Task: estimate the r²SCAN, from the optical spectrum result for Sr3Os2O9 in R-3m.
Answer: plasma frequency ωp of the free electrons 1.70 eV

Task: estimate the r²SCAN+rVV10 result for vanadium(IV) selenide (VSe₂) in P6̄m2.
Answer: D_calc 5.63 g/cm³, energy above the convex hull of competing phases 6 meV/atom and cohesive energy Ec 4.30 eV/atom

Q: What does r2SCAN meta-GGA give for the (110) surface plane of ordered Sc₀.₂₅Al₀.₇₅N in Pmn2₁?
A: The surface energy per unit area is 2.1 J m-2.

Q: What does r²SCAN+rVV10 give for TaMoTe4 in Pmn21?
A: The E_f is -0.4 eV/atom.

Task: estimate the r2SCAN meta-GGA result for the (100) surface plane of SrCu₃Si₂ in C2/m.
Answer: workfunction 3.4 eV

Task: estimate the Ziman's formula (on r²SCAN's electron-phonon coupling, with PBEsol's spin-orbit correction) result for B20 PtGa.
Answer: (1/ρ)(dρ/dT) of the phonon-limited resistivity at 300 K in r2SCAN with any SOC correction 0.349 % per K

Q: What does r2SCAN meta-GGA give for PdTl₂ in I4/mcm?
A: The shear modulus is 18 GPa and the E is 49 GPa.

Q: What does HSE06 hybrid DFT give for Bi3ScS6 in P21/m?
A: The calculated band gap Eg is 2.0 eV.